(10-10) Al5Ag surface [P-3m1, No. 164], 7.4 Å slab by LDA (remark: doubtful: it includes the strain energy of another functional's geometry) -> surface energy 1.02 J/m2
(11-20) InMnCsCl6 surface [P312, No. 149], 6.5 Å slab by r²SCAN+rVV10 (remark: doubtful: it includes the strain energy of another functional's geometry) -> surface energy 0.21 J/m2
(11-20) Pt3SrBa3 surface [R-3, No. 148], 9.3 Å slab by HSE06 (remark: doubtful: it includes the strain energy of another functional's geometry) -> surface energy 0.52 J/m2
(110) Zr2Hf3N4 surface [C2/m, No. 12], 12.1 Å slab by HSE06 (remark: doubtful: it includes the strain energy of another functional's geometry) -> surface energy 2.63 J/m2
(001) WTa2C3 surface [I4/mmm, No. 139], 13.2 Å slab by r²SCAN+rVV10 -> surface energy 1.70 J/m2
(100) Mn2La2O3Se2 surface [I4/mmm, No. 139], 8.1 Å slab by HSE06 (remark: not the ground state; doubtful: it includes the strain energy of another functional's geometry) -> surface energy 1.32 J/m2
(100) IrFe7 surface [I4/mmm, No. 139], 4.0 Å slab by PBEsol+SOC (remark: doubtful: it includes the strain energy of another functional's geometry) -> surface energy 2.68 J/m2
Co (cobalt metal) [Fm-3m, No. 225], (111) surface, 4.0 Å slab by r2SCAN -> surface energy 2.32 J/m2; vs experimental value: Co (Fm-3m): mean surface energy = 2.282 J/m² (high temperature, near melting point)
(110) GaNiPdTi surface [F-43m, No. 216], 6.4 Å slab by vdW-DF-cx (remark: doubtful: it includes the strain energy of another functional's geometry) -> surface energy 1.85 J/m2
(10-10) hexagonal trisodium phosphide surface, 17.1 Å slab by LDA (remark: doubtful: it includes the strain energy of another functional's geometry) -> surface energy 0.86 J/m2
(0001) Mo2Ti3 surface [R-3m, No. 166], 4.6 Å slab by r²SCAN+SOC -> surface energy 2.32 J/m2
CaO2 (calcium dioxide) [Pna21, No. 33], (100) surface, 14.0 Å slab by MACE-MPA-0 (machine-learned potential) -> surface energy 1.30 J/m2